Simulation summary

the C_O substitution in amorphous HfO2 and amorphous SiO2 stacked between TiN(001) electrodes with 1.7 more O atoms per nm² (10.6 Å from the electrode's outer plane at interface 1 (with the amorphous HfO2) and 1.6 Å from the boundary between the oxides, in the amorphous HfO2, at a site bonded to 3 Hf, 8.6×10¹³ per cm²) was studied in DFT (r2SCAN) (remark: one site in one model), where its charge state q(EF = EF,electrode) equals -2 e, its electrons donated by the defect to the electrode (Bader) equals -0.94, its QTAIM atomic charge of C equals -1.90 e and its nearest-neighbour distance of the C atom (C–Hf) equals 2.100 angstrom.